Simulation summary

compound & system & functional & remark & result \\
\hline
SiGe (F-43m) with Be on 1.56% of the Ge sites (3.7×10²⁰ cm⁻³) & ordered alloy, periodic array of neutral dopants, at the undoped r2SCAN lattice, no spin-orbit coupling & TASK on r2SCAN geometries & not checked against measurements & ΔE$_V$ on doping (host-core aligned) 0.126 eV; band-unfolding weight of the VBM state 93 %; percentage contribution of beryllium to the valence band maximum (VBM) 2.4 %; conduction-band shift ΔE$_c$ relative to the undoped crystal, aligned at the host cores 0.046 eV; unfolded weight at the conduction band edge E$_c$ 99 %; beryllium character of the conduction band edge 0.1 % \\
SnO2 (P42/mnm) with S on 1.04% of the O sites (5.7×10²⁰ cm⁻³) & periodic array of neutral dopants, at the undoped r2SCAN lattice, site symmetry m, no spin-orbit coupling & LAK on r2SCAN geometries & not checked against measurements; another form is close in energy, and other methods may prefer it & ΔE$_V$ on doping (host-core aligned) -0.054 eV; band-unfolding weight of the VBM state 83 %; percentage contribution of sulfur to the valence band maximum (VBM) 3.2 %; conduction-band shift ΔE$_c$ relative to the undoped crystal, aligned at the host cores 0.056 eV; unfolded weight at the conduction band edge E$_c$ 99 %; sulfur character of the conduction band edge 0.7 % \\
O-site-doped In$_2$O$_3$ (Ia-3) with [I]/([I] + [O]) = 1.04% (4.8×10²⁰ cm⁻³) & periodically repeated neutral dopants, lattice constants fixed at the undoped r2SCAN values, no SOC & DFT (r2SCAN) & not checked against measurements & ΔE$_V$ on doping (host-core aligned) -0.018 eV; band-unfolding weight of the VBM state 94 %; percentage contribution of iodine to the valence band maximum (VBM) 1.9 %; conduction-band shift ΔE$_c$ relative to the undoped crystal, aligned at the host cores 0.008 eV; unfolded weight at the conduction band edge E$_c$ 98 %; iodine character of the conduction band edge 0.7 % \\
InAlP2 (P-4m2) with Be on 12.5% of the In sites (1.4×10²¹ cm⁻³) & ordered alloy, periodic array of neutral dopants, at the undoped r2SCAN lattice, no spin-orbit coupling & HSE06 on r2SCAN geometries & not checked against measurements & ΔE$_V$ on doping (host-core aligned) 0.131 eV; band-unfolding weight of the VBM state 96 %; percentage contribution of beryllium to the valence band maximum (VBM) 1.0 %; conduction-band shift ΔE$_c$ relative to the undoped crystal, aligned at the host cores 0.107 eV; unfolded weight at the conduction band edge E$_c$ 98 %; beryllium character of the conduction band edge 2.7 % \\
heavily Mn-doped 4H-SiC (P6_3mc) with 2.78% substitution on the Si sublattice (1.3×10²¹ cm⁻³) & ordered array of neutral impurities on quasi-cubic (k) sites, 4 nearest-neighbor C, pure host's r2SCAN lattice, local symmetry 3m, spin-orbit coupling neglected & DFT (r2SCAN) & not checked against measurements; another form is close in energy, and other methods may prefer it & ΔE$_V$ on doping (host-core aligned) -0.106 eV; band-unfolding weight of the VBM state 83 %; percentage contribution of manganese to the valence band maximum (VBM) 1.7 %; energy of the minority-spin valence band edge relative to the majority-spin edge 0.035 eV; conduction-band shift ΔE$_c$ relative to the undoped crystal, aligned at the host cores -0.025 eV; unfolded weight at the conduction band edge E$_c$ 59 % \\
Zn$_2$SnO$_4$ (P$_{4122}$) with In at 3.1×10²¹ cm⁻³ on 12.5% of Zn sites & periodic neutral impurity centers of point group 2, first coordination shell of 4 O, pristine r2SCAN lattice vectors, non-SOC calculation & DFT (r2SCAN) & not checked against measurements; another form is close in energy, and other methods may prefer it & ΔE$_V$ on doping (host-core aligned) -0.097 eV; band-unfolding weight of the VBM state 98 %; percentage contribution of indium to the valence band maximum (VBM) 0.4 %; conduction-band shift ΔE$_c$ relative to the undoped crystal, aligned at the host cores -0.384 eV; unfolded weight at the conduction band edge E$_c$ 97 %; indium character of the conduction band edge 15 % \\
InGaZnO$_4$ in the R3m structure with 11.1% Ge occupancy of the Zn positions (dopant density 1.4×10²¹ cm⁻³) & host crystal with unmixed Ga and Zn layers at its undoped r2SCAN lattice constants, regularly spaced neutral dopants on sites with mirror symmetry only, without spin-orbit effects & DFT (r2SCAN) & not checked against measurements & ΔE$_V$ on doping (host-core aligned) -0.165 eV; band-unfolding weight of the VBM state 71 %; percentage contribution of germanium to the valence band maximum (VBM) 0.1 %; conduction-band shift ΔE$_c$ relative to the undoped crystal, aligned at the host cores -0.191 eV; unfolded weight at the conduction band edge E$_c$ 97 %; germanium character of the conduction band edge 2.2 % \\
BAs:Se (F-43m, [Se] = 1.1×10²¹ cm⁻³, 3.12% of the As sublattice) & periodically repeated neutral dopants, lattice constants fixed at the undoped r2SCAN values, no SOC & HSE06 on r2SCAN geometries & not checked against measurements & ΔE$_V$ on doping (host-core aligned) -0.069 eV; band-unfolding weight of the VBM state 99 %; percentage contribution of selenium to the valence band maximum (VBM) 1.4 %; conduction-band shift ΔE$_c$ relative to the undoped crystal, aligned at the host cores -0.106 eV; unfolded weight at the conduction band edge E$_c$ 97 %; selenium character of the conduction band edge 4.3 % \\